## gas-phase reaction AlH2(OiPr) → AlH2(OH) + propene
PBE0-D3(BJ) results
remark: not checked against measurements
ΔH_rxn at 298 K: 65.8 kJ/mol
ΔS of reaction at T = 298 K and p = 1 bar: 167 J/(mol K)

## Pt(CH3)2 + N2O → PtO(CH3)2 + N2 (O transfer, gas phase)
CCSD(T)//ωB97X-D3(BJ) results
remark: the same calculation in ωB97M-V missed its lab check on transition metals' reaction enthalpies
Δ_rH(298 K): -118.4 kJ/mol